Calculated properties

| formula | system | functional | remark | formation energy of the defect in the -1 charge state [eV] |
|---|---|---|---|---|
| F occupying the oxygen site in underdense a-InGaZnO4 (ρ = 5.24 g cm⁻³) | O site, d(O–Ga) = 1.81, 1.85 Å and d(O–Zn) = 2.01 Å in the pristine structure, E_F = E_CBM, chemical potentials from ½F2 and ½O2 | HISS | a learned potential made the glass; not checked against measurements; one site in one model; may include the glass's own relaxation; the ion has left its site, so it's more like an interstitial near a neutral vacancy | 0.61 |
| Cl on O's site in amorphous Ga-Zn oxide (Ga:Zn = 1:5) | at an O site originally bonded to Zn at 1.90 Å, Zn at 1.95 Å, Zn at 1.99 Å, Zn at 2.06 Å, Fermi level at the conduction band minimum, against ½Cl2 and ½O2 | DD-PBE0 | a learned potential made the glass; not checked against measurements; one site in one model; includes a lasting rearrangement of the glass | 2.40 |